Computed values

| Compound | System | Functional | Remark | Result |
|---|---|---|---|---|
| Ge(111), with one H on each top Ge atom | etch step (*Ge)GeHF2 + HF(g) → *GeH + GeHF3(g) (HF breaking the last Ge-Ge back bond), 1.25 nm² cell | transition-state theory on HSE06-D3(BJ)//r2SCAN+rVV10 with a ωB97M-V cluster correction | r2SCAN+rVV10 missed its lab check on barriers | log10 of the rate of crossing the barrier in s⁻¹ (from the gas at 1 Torr, per free site, 25 °C) -24.9; log10 of the rate of crossing the barrier in s⁻¹ (from the gas at 1 Torr, per free site, 250 °C) -12.8; log10 of the rate of crossing the barrier in s⁻¹ (from the gas at 1 Torr, per free site, 600 °C) -6.3; log10 of the rate constant of crossing the barrier in s⁻¹ (from the adsorbed state, 25 °C) -20.5; log10 of the rate constant of crossing the barrier in s⁻¹ (from the adsorbed state, 250 °C) -6.5; log10 of the rate constant of crossing the barrier in s⁻¹ (from the adsorbed state, 600 °C) 1.0 |
| α-cristobalite SiO2(101) with 4.9 single silanols per nm² | etch step (*NH)SiF2(CH3) + H2O(g) → *NH2 + SiF2(CH3)(OH)(g) (H2O breaking the last Si-N back bond), 1.63 nm² cell | transition-state theory on HSE06-D3(BJ)//r2SCAN+rVV10 with a ωB97M-V cluster correction | r2SCAN+rVV10 missed its lab check on barriers | log10 of the rate of crossing the barrier in s⁻¹ (from the gas at 1 Torr, per free site, 25 °C) -8.8; log10 of the rate of crossing the barrier in s⁻¹ (from the gas at 1 Torr, per free site, 250 °C) -4.2; log10 of the rate of crossing the barrier in s⁻¹ (from the gas at 1 Torr, per free site, 600 °C) -1.6; log10 of the rate constant of crossing the barrier in s⁻¹ (from the adsorbed state, 25 °C) -7.7; log10 of the rate constant of crossing the barrier in s⁻¹ (from the adsorbed state, 250 °C) 1.0; log10 of the rate constant of crossing the barrier in s⁻¹ (from the adsorbed state, 600 °C) 5.7 |
| hydroxylated α-Al2O3(0001), with 15.3 bridging OH per nm² | reaction O-H* + TiI4 → O-TiI3* + HI (first ligand exchange), 1.37 nm² cell | transition-state theory on r2SCAN+rVV10 | this method missed its lab check on barriers; a higher saddle may lie on the way | log10 of the rate of crossing the barrier in s⁻¹ (from the gas at 1 Torr, per free site, 400 °C) 0.7; log10 of the rate constant of crossing the barrier in s⁻¹ (from the adsorbed state, 100 °C) -6.3; log10 of the rate constant of crossing the barrier in s⁻¹ (from the adsorbed state, 200 °C) -2.2; log10 of the rate constant of crossing the barrier in s⁻¹ (from the adsorbed state, 300 °C) 0.5; log10 of the rate constant of crossing the barrier in s⁻¹ (from the adsorbed state, 400 °C) 2.5 |
| hydrogen-terminated Ge(001)-2×1 surface | reaction SiH4(g) + H* → SiH3* + H2(g) (exchange with a surface group; the molecule's Si atom gives one of its own H atoms to the leaving group, and takes the surface's) at a surface Sn atom next to Ge, 2.56 nm² cell | transition-state theory on r2SCAN+rVV10 | not checked against measurements; a lower path may exist | log10 of the rate of crossing the barrier in s⁻¹ (from the gas at 1 Torr, per free site, 300 °C) -13.7; log10 of the rate of crossing the barrier in s⁻¹ (from the gas at 1 Torr, per free site, 400 °C) -10.8; log10 of the rate of crossing the barrier in s⁻¹ (from the gas at 1 Torr, per free site, 500 °C) -8.6; log10 of the rate constant of crossing the barrier in s⁻¹ (from the adsorbed state, 300 °C) -6.1 |
| H-Si(111) surface | reaction SnCl2(g) + H* → SnHCl2* (insertion in a surface bond) at a surface Si atom, 1.15 nm² cell | transition-state theory on rev-vdW-DF2//r2SCAN+rVV10 | not checked against measurements | log10 of the rate of crossing the barrier in s⁻¹ (from the gas at 1 Torr, per free site, 400 °C) -6.5; log10 of the rate of crossing the barrier in s⁻¹ (from the gas at 1 Torr, per free site, 600 °C) -4.7; log10 of the rate of crossing the barrier in s⁻¹ (from the gas at 1 Torr, per free site, 800 °C) -3.5; log10 of the rate of crossing the barrier in s⁻¹ (from the gas at 1 Torr, per free site, 1000 °C) -2.6; log10 of the rate constant of crossing the barrier in s⁻¹ (from the adsorbed state, 400 °C) 1.5; log10 of the rate constant of crossing the barrier in s⁻¹ (from the adsorbed state, 600 °C) 3.9 |
| Si0.5Ge0.5(100)(2×1) with one Cl per dimer atom | etch step Cl2(g) → Cl (held as an anion, near the surface but with no covalent bond to it) + Cl (on its neighbour Si and a further Ge), with the surface's Si-Ge parted (the first reaction of Cl2 near the Si-Si back bond of (*Ge)(*Si)SiCl2; once the site has reacted with 1 Cl2), 1.22 nm² cell | transition-state theory on RPBE//r2SCAN+rVV10 | r2SCAN+rVV10 missed its lab check on barriers; a higher saddle may lie on the way; another bond may react more easily; includes the strain of a crowded layer; one random arrangement of the alloy | log10 of the rate of crossing the barrier in s⁻¹ (from the gas at 1 Torr, per free site, 25 °C) -21.9; log10 of the rate of crossing the barrier in s⁻¹ (from the gas at 1 Torr, per free site, 250 °C) -11.4; log10 of the rate of crossing the barrier in s⁻¹ (from the gas at 1 Torr, per free site, 600 °C) -5.6 |
| bare α-MoO3(010) | ligand transfer O* + CH3COCl → O-CO(CH3)* + Cl*, which hands Cl to a top Mo atom (originally bonded to 6 O), 1.29 nm² cell | transition-state theory on HSE06-D3(BJ)//r2SCAN+rVV10 | not checked against measurements; the slab may be too thin | log10 of the rate of crossing the barrier in s⁻¹ (from the gas at 1 Torr, per free site, 150 °C) -13.6; log10 of the rate of crossing the barrier in s⁻¹ (from the gas at 1 Torr, per free site, 250 °C) -10.9; log10 of the rate of crossing the barrier in s⁻¹ (from the gas at 1 Torr, per free site, 350 °C) -9.0; log10 of the rate constant of crossing the barrier in s⁻¹ (from the adsorbed state, 150 °C) -5.4; log10 of the rate constant of crossing the barrier in s⁻¹ (from the adsorbed state, 250 °C) -2.1; log10 of the rate constant of crossing the barrier in s⁻¹ (from the adsorbed state, 350 °C) 0.2 |
| bare TiN(111), ending in Ti | etch step CH3F(g) → CH3 (on 3 Ti) + F (on 3 Ti) (CH3F breaking its C-F bond), 0.93 nm² cell | transition-state theory on r2SCAN+rVV10 | not checked against measurements; r2SCAN+rVV10's magnetism here may be an artefact | log10 of the rate of crossing the barrier in s⁻¹ (from the gas at 1 Torr, per free site, 600 °C) 4.7 |
| β-Si3N4(0001) with 6.0 NH2 and 6.0 NH per nm² | reaction N-SiH2(NHtBu)* + NH2 → N-SiH2(NH2)* + NHtBu (ligand's substitution by a radical; following N-H* + SiH2(NHtBu)2 → N-SiH2(NHtBu)* + tBuNH2; the grafted Si is bonded to one NH of the surface), 1.50 nm² cell | transition-state theory on HSE06-D3(BJ)//r2SCAN+rVV10 with a CCSD(T) cluster correction | not checked against measurements; a barrierless path may exist | log10 of the rate of crossing the barrier in s⁻¹ (from the gas at 1 Torr, per free site, 100 °C) 0.9; log10 of the rate of crossing the barrier in s⁻¹ (from the gas at 1 Torr, per free site, 200 °C) 1.1; log10 of the rate of crossing the barrier in s⁻¹ (from the gas at 1 Torr, per free site, 300 °C) 1.3; log10 of the rate of crossing the barrier in s⁻¹ (from the gas at 1 Torr, per free site, 400 °C) 1.5; log10 of the rate constant of crossing the barrier in s⁻¹ (from the start of the path, 100 °C) 9.2 |
| hydroxylated hexagonal La2O3(0001), with 10.0 OH per nm² | reaction O-Ta(NMe2)4* + H2O → O-Ta(NMe2)3(OH)* + HNMe2 (co-reactant's ligand exchange; following O-H* + Ta(NMe2)5 → O-Ta(NMe2)4* + HNMe2; the grafted Ta is bonded to one O of the surface), 1.20 nm² cell | transition-state theory on rev-vdW-DF2//r2SCAN+rVV10 | r2SCAN+rVV10 missed its lab check on barriers; a higher saddle may lie on the way; the barrier may be largely the molecule's release from another site | log10 of the rate of crossing the barrier in s⁻¹ (from the gas at 1 Torr, per free site, 100 °C) 1.4; log10 of the rate of crossing the barrier in s⁻¹ (from the gas at 1 Torr, per free site, 200 °C) 1.6; log10 of the rate of crossing the barrier in s⁻¹ (from the gas at 1 Torr, per free site, 300 °C) 1.7; log10 of the rate of crossing the barrier in s⁻¹ (from the gas at 1 Torr, per free site, 400 °C) 1.8; log10 of the rate constant of crossing the barrier in s⁻¹ (from the adsorbed state, 100 °C) 2.0; log10 of the rate constant of crossing the barrier in s⁻¹ (from the adsorbed state, 200 °C) 4.3 |
| tetragonal SrTiO3(001) (clean, SrO-terminated) | etch step CH2F2(g) → CH2F (on 1 O and 1 Sr) + F (on 2 Sr), with the surface's Ti-O and Sr-O parted (CH2F2 breaking its C-F bond), 1.21 nm² cell | transition-state theory on HSE06-D3(BJ)//r2SCAN+rVV10 | not checked against measurements | log10 of the rate of crossing the barrier in s⁻¹ (from the gas at 1 Torr, per free site, 25 °C) -25.9; log10 of the rate of crossing the barrier in s⁻¹ (from the gas at 1 Torr, per free site, 250 °C) -14.0; log10 of the rate of crossing the barrier in s⁻¹ (from the gas at 1 Torr, per free site, 600 °C) -7.4; log10 of the rate constant of crossing the barrier in s⁻¹ (from the adsorbed state, 25 °C) -23.4; log10 of the rate constant of crossing the barrier in s⁻¹ (from the adsorbed state, 250 °C) -8.1; log10 of the rate constant of crossing the barrier in s⁻¹ (from the adsorbed state, 600 °C) 0.2 |
| non-crystalline AlF3 | ligand transfer F* + BCl3 → Cl* + BFCl2, which hands Cl to a top Al atom (originally bonded to 5 F), 1.39 nm² cell | transition-state theory on rev-vdW-DF2//r2SCAN+rVV10 | r2SCAN+rVV10 missed its lab check on barriers; one site of one small amorphous model; the barrier may be largely the molecule's release from another site | log10 of the rate of crossing the barrier in s⁻¹ (from the gas at 1 Torr, per free site, 150 °C) 0.4; log10 of the rate of crossing the barrier in s⁻¹ (from the gas at 1 Torr, per free site, 250 °C) 0.5; log10 of the rate of crossing the barrier in s⁻¹ (from the gas at 1 Torr, per free site, 350 °C) 0.6; log10 of the rate constant of crossing the barrier in s⁻¹ (from the adsorbed state, 150 °C) 5.3; log10 of the rate constant of crossing the barrier in s⁻¹ (from the adsorbed state, 250 °C) 6.6; log10 of the rate constant of crossing the barrier in s⁻¹ (from the adsorbed state, 350 °C) 7.4 |
| HfF4(100) surface | ligand transfer F* + HCOOH → HCOO* + HF, which hands HCOO to a top Hf atom (originally bonded to 6 F), 1.52 nm² cell | transition-state theory on RPBE//r2SCAN+rVV10 | r2SCAN+rVV10 missed its lab check on barriers; the products lie above the transition state | log10 of the rate of crossing the barrier in s⁻¹ (from the gas at 1 Torr, per free site, 350 °C) -5.1; log10 of the rate constant of crossing the barrier in s⁻¹ (from the adsorbed state, 150 °C) -2.1; log10 of the rate constant of crossing the barrier in s⁻¹ (from the adsorbed state, 250 °C) 0.7; log10 of the rate constant of crossing the barrier in s⁻¹ (from the adsorbed state, 350 °C) 2.6 |
| 4H-SiC(0001) surface with each topmost Si atom terminated by one H atom | etch step (*C)3Si• + CH3Cl(g) → (*C)3SiCl + CH3(g) (the dangling bond taking Cl from CH3Cl), 0.98 nm² cell | transition-state theory on r2SCAN+rVV10 | this method missed its lab check on barriers; on the hexagonally stacked one of this polytype's two terraces; semilocal DFT tends to lower or remove radicals' barriers | log10 of the rate of crossing the barrier in s⁻¹ (from the gas at 1 Torr, per free site, 25 °C) 4.6; log10 of the rate of crossing the barrier in s⁻¹ (from the gas at 1 Torr, per free site, 250 °C) 4.1; log10 of the rate of crossing the barrier in s⁻¹ (from the gas at 1 Torr, per free site, 600 °C) 4.0; log10 of the rate constant of crossing the barrier in s⁻¹ (from the adsorbed state, 25 °C) 10.9; log10 of the rate constant of crossing the barrier in s⁻¹ (from the adsorbed state, 250 °C) 11.3 |
| (-111) surface of β-ZrF4 | ligand transfer F* + SiCl3(CH3) → Cl* + SiFCl2(CH3), which hands Cl to a top Zr atom (originally bonded to 6 F), 1.80 nm² cell | transition-state theory on RPBE//r2SCAN+rVV10 | r2SCAN+rVV10 missed its lab check on barriers | log10 of the rate of crossing the barrier in s⁻¹ (from the gas at 1 Torr, per free site, 150 °C) -16.3; log10 of the rate of crossing the barrier in s⁻¹ (from the gas at 1 Torr, per free site, 250 °C) -13.2; log10 of the rate of crossing the barrier in s⁻¹ (from the gas at 1 Torr, per free site, 350 °C) -11.0 |
| a-Si2N2O (1.7 NH2 nm⁻², 3.4 OH nm⁻², 3.4 NH nm⁻²) | etch step (*NH)2(*O)SiF + HCl(g) → (*NH)2SiClF + *OH (HCl breaking the Si-O back bond), at the Si that starts bonded to F at 1.59, O at 1.64, N at 1.69 and N at 1.71 Å, whose 1.64 Å bond breaks, 1.18 nm² cell | transition-state theory on rev-vdW-DF2//r2SCAN+rVV10 | r2SCAN+rVV10 missed its lab check on barriers; a higher saddle may lie on the way; its edge-sharing tetrahedra may be unusually reactive; one patch of a glass that a learned potential made; one site of one small amorphous model; the surface is metastable, as it has a lower form | log10 of the rate of crossing the barrier in s⁻¹ (from the gas at 1 Torr, per free site, 250 °C) -7.8; log10 of the rate of crossing the barrier in s⁻¹ (from the gas at 1 Torr, per free site, 600 °C) -3.6 |
| clean (110) surface of InP | reaction H2O(g) → OH* + H* (dissociative adsorption; OH goes to the In atom and H to the P atom) at two bonded surface atoms (bare In and bare P), 1.47 nm² cell | transition-state theory on r2SCAN+rVV10 | this method missed its lab check on barriers | log10 of the rate of crossing the barrier in s⁻¹ (from the gas at 1 Torr, per free site, 400 °C) -0.7; log10 of the rate of crossing the barrier in s⁻¹ (from the gas at 1 Torr, per free site, 550 °C) 0.0; log10 of the rate of crossing the barrier in s⁻¹ (from the gas at 1 Torr, per free site, 700 °C) 0.4; log10 of the rate constant of crossing the barrier in s⁻¹ (from the adsorbed state, 400 °C) 2.8; log10 of the rate constant of crossing the barrier in s⁻¹ (from the adsorbed state, 550 °C) 4.6; log10 of the rate constant of crossing the barrier in s⁻¹ (from the adsorbed state, 700 °C) 5.9 |
| otherwise pristine AlN(10-10) surface | reaction NH3(g) + Cl* → NH2* + HCl(g) (exchange with a surface group; the molecule's H atom bonds to the surface group's Cl atom, and the rest of the molecule stays on the surface) at a surface Al atom, a neighbouring N bears H, 1.23 nm² cell | transition-state theory on rev-vdW-DF2//r2SCAN+rVV10 | not checked against measurements; a higher saddle may lie on the way; the barrier may be largely the molecule's release from another site; the products lie above the transition state | log10 of the rate of crossing the barrier in s⁻¹ (from the gas at 1 Torr, per free site, 1100 °C) -0.3; log10 of the rate of crossing the barrier in s⁻¹ (from the gas at 1 Torr, per free site, 1350 °C) 0.3; log10 of the rate of crossing the barrier in s⁻¹ (from the gas at 1 Torr, per free site, 1600 °C) 0.7; log10 of the rate constant of crossing the barrier in s⁻¹ (from the adsorbed state, 1100 °C) 3.5; log10 of the rate constant of crossing the barrier in s⁻¹ (from the adsorbed state, 1350 °C) 5.1; log10 of the rate constant of crossing the barrier in s⁻¹ (from the adsorbed state, 1600 °C) 6.2 |
| bare rutile GeO2(110) | etch step CF4(g) → CF3 (on 1 O) + F (on 1 Ge) (CF4 breaking its C-F bond), 1.07 nm² cell | transition-state theory on RPBE//r2SCAN+rVV10 | not checked against measurements; sensitive to the slab's thickness | log10 of the rate of crossing the barrier in s⁻¹ (from the gas at 1 Torr, per free site, 25 °C) -38.6; log10 of the rate of crossing the barrier in s⁻¹ (from the gas at 1 Torr, per free site, 250 °C) -21.2; log10 of the rate of crossing the barrier in s⁻¹ (from the gas at 1 Torr, per free site, 600 °C) -11.7 |
| bare GaAs(110) | etch step PF3(g) → F (on 1 Ga) + PF2 (on 1 As) (PF3 breaking its P-F bond), 1.35 nm² cell | transition-state theory on HSE06-D3(BJ)//r2SCAN+rVV10 | not checked against measurements | log10 of the rate of crossing the barrier in s⁻¹ (from the gas at 1 Torr, per free site, 25 °C) -2.4; log10 of the rate of crossing the barrier in s⁻¹ (from the gas at 1 Torr, per free site, 250 °C) -0.8; log10 of the rate of crossing the barrier in s⁻¹ (from the gas at 1 Torr, per free site, 600 °C) 0.3; log10 of the rate constant of crossing the barrier in s⁻¹ (from the adsorbed state, 25 °C) 0.0; log10 of the rate constant of crossing the barrier in s⁻¹ (from the adsorbed state, 250 °C) 5.3; log10 of the rate constant of crossing the barrier in s⁻¹ (from the adsorbed state, 600 °C) 8.1 |
| GaF3(01-12) surface at a six-coordinate site | ligand transfer F* + SiHCl(CH3)2 → Cl* + SiHF(CH3)2, which hands Cl to a top Ga atom (originally bonded to 6 F), 2.01 nm² cell | transition-state theory on r2SCAN+rVV10 | this method missed its lab check on barriers; a lower path may exist | log10 of the rate of crossing the barrier in s⁻¹ (from the gas at 1 Torr, per free site, 250 °C) 2.1; log10 of the rate of crossing the barrier in s⁻¹ (from the gas at 1 Torr, per free site, 350 °C) 1.8; log10 of the rate constant of crossing the barrier in s⁻¹ (from the adsorbed state, 150 °C) 1.2; log10 of the rate constant of crossing the barrier in s⁻¹ (from the adsorbed state, 250 °C) 3.4; log10 of the rate constant of crossing the barrier in s⁻¹ (from the adsorbed state, 350 °C) 4.9 |
| amorphous HfO2 at zero adsorbate coverage | etch step NF3(g) → 2 F (each on 1 Hf) + NF (on 1 O), with the surface's Hf-O parted (NF3 breaking its N-F bond), 1.19 nm² cell | transition-state theory on r2SCAN+rVV10 | not checked against measurements; one patch of a glass that a learned potential made | log10 of the rate of crossing the barrier in s⁻¹ (from the gas at 1 Torr, per free site, 600 °C) 4.6 |
| amorphous InGaZnO4 with a surface OH density of 6.9 nm⁻² | reaction O-InEt2* + H2O → O-InEt(OH)* + C2H6 (co-reactant's ligand exchange; following O-H* + InEt3 → O-InEt2* + C2H6; the grafted In is bonded to two O of the surface), 1.16 nm² cell | transition-state theory on r2SCAN+rVV10 | this method missed its lab check on barriers; one patch of a glass that a learned potential made; other bonds change too; the barrier may be largely the molecule's release from another site | log10 of the rate of crossing the barrier in s⁻¹ (from the gas at 1 Torr, per free site, 200 °C) -1.4; log10 of the rate of crossing the barrier in s⁻¹ (from the gas at 1 Torr, per free site, 300 °C) -0.8; log10 of the rate of crossing the barrier in s⁻¹ (from the gas at 1 Torr, per free site, 400 °C) -0.4; log10 of the rate constant of crossing the barrier in s⁻¹ (from the adsorbed state, 100 °C) -3.8; log10 of the rate constant of crossing the barrier in s⁻¹ (from the adsorbed state, 200 °C) -0.4; log10 of the rate constant of crossing the barrier in s⁻¹ (from the adsorbed state, 300 °C) 1.8 |
| LaF3(0001) surface | ligand transfer F* + B(OCH3)3 → OCH3* + BF(OCH3)2, which hands OCH3 to a top La atom (originally bonded to 9 F), 1.33 nm² cell | transition-state theory on HSE06-D3(BJ)//r2SCAN+rVV10 | r2SCAN+rVV10 missed its lab check on barriers; a higher saddle may lie on the way; a lower path may exist; the products lie above the transition state; the saddle covers only a later part of the step | log10 of the rate of crossing the barrier in s⁻¹ (from the gas at 1 Torr, per free site, 150 °C) -2.1; log10 of the rate of crossing the barrier in s⁻¹ (from the gas at 1 Torr, per free site, 250 °C) -1.9; log10 of the rate of crossing the barrier in s⁻¹ (from the gas at 1 Torr, per free site, 350 °C) -1.7; log10 of the rate constant of crossing the barrier in s⁻¹ (from the adsorbed state, 150 °C) -2.0; log10 of the rate constant of crossing the barrier in s⁻¹ (from the adsorbed state, 250 °C) 0.9; log10 of the rate constant of crossing the barrier in s⁻¹ (from the adsorbed state, 350 °C) 2.8 |
| MoS2 monolayer in which one upper S atom in 16 is vacant | etch step COF2(g) → COF (near the surface, with no covalent bond to it) + F (on 3 Mo) (COF2 breaking its C-F bond), 1.40 nm² cell | transition-state theory on RPBE//r2SCAN+rVV10 | not checked against measurements | log10 of the rate of crossing the barrier in s⁻¹ (from the gas at 1 Torr, per free site, 25 °C) -30.9; log10 of the rate of crossing the barrier in s⁻¹ (from the gas at 1 Torr, per free site, 250 °C) -16.4; log10 of the rate of crossing the barrier in s⁻¹ (from the gas at 1 Torr, per free site, 600 °C) -8.4 |
| bare (001) surface of monoclinic ZrO2 | etch step CF3I(g) → CF3 (on 1 O and 1 Zr) + I (on 2 Zr), with the surface's O-Zr formed (CF3I breaking its C-I bond), 1.07 nm² cell | transition-state theory on HSE06-D3(BJ)//r2SCAN+rVV10 | not checked against measurements; the surface is metastable, as it has a lower form | log10 of the rate of crossing the barrier in s⁻¹ (from the gas at 1 Torr, per free site, 250 °C) -10.1; log10 of the rate of crossing the barrier in s⁻¹ (from the gas at 1 Torr, per free site, 600 °C) -5.5; log10 of the rate constant of crossing the barrier in s⁻¹ (from the adsorbed state, 25 °C) -19.0; log10 of the rate constant of crossing the barrier in s⁻¹ (from the adsorbed state, 250 °C) -5.5; log10 of the rate constant of crossing the barrier in s⁻¹ (from the adsorbed state, 600 °C) 1.7 |
| fluorinated bixbyite Y2O3(111) with 3.1 F/nm² | ligand transfer F* + SiHCl(CH3)2 → Cl* + SiHF(CH3)2, which hands Cl to a top Y atom (originally bonded to 3 O and 3 F), 1.94 nm² cell | transition-state theory on ωB97M-V//r2SCAN+rVV10 | r2SCAN+rVV10 missed its lab check on barriers | log10 of the rate of crossing the barrier in s⁻¹ (from the gas at 1 Torr, per free site, 150 °C) -4.8; log10 of the rate of crossing the barrier in s⁻¹ (from the gas at 1 Torr, per free site, 250 °C) -3.8; log10 of the rate of crossing the barrier in s⁻¹ (from the gas at 1 Torr, per free site, 350 °C) -3.0 |
| bare (001) surface of monoclinic WO3 | etch step CH2F2(g) → CH2F (on 1 O) + F (on 1 W) (CH2F2 breaking its C-F bond), 1.08 nm² cell | transition-state theory on RPBE//r2SCAN+rVV10 | not checked against measurements | log10 of the rate of crossing the barrier in s⁻¹ (from the gas at 1 Torr, per free site, 25 °C) -29.8; log10 of the rate of crossing the barrier in s⁻¹ (from the gas at 1 Torr, per free site, 250 °C) -16.7; log10 of the rate of crossing the barrier in s⁻¹ (from the gas at 1 Torr, per free site, 600 °C) -9.5 |
| H/InN(0001), with the reaction site excluded from the H coverage | reaction H2O(g) + CH3* → OH* + CH4(g) (exchange with a surface group; the molecule's H atom bonds to the surface group's C atom, and the rest of the molecule stays on the surface) at a surface In atom, H on three top atoms in four, a neighbouring In bears H, 1.30 nm² cell | transition-state theory on rev-vdW-DF2//r2SCAN+rVV10 | not checked against measurements | log10 of the rate of crossing the barrier in s⁻¹ (from the gas at 1 Torr, per free site, 400 °C) 3.6; log10 of the rate of crossing the barrier in s⁻¹ (from the gas at 1 Torr, per free site, 550 °C) 3.3; log10 of the rate of crossing the barrier in s⁻¹ (from the gas at 1 Torr, per free site, 700 °C) 3.2; log10 of the rate constant of crossing the barrier in s⁻¹ (from the adsorbed state, 400 °C) 8.0; log10 of the rate constant of crossing the barrier in s⁻¹ (from the adsorbed state, 550 °C) 8.8; log10 of the rate constant of crossing the barrier in s⁻¹ (from the adsorbed state, 700 °C) 9.3 |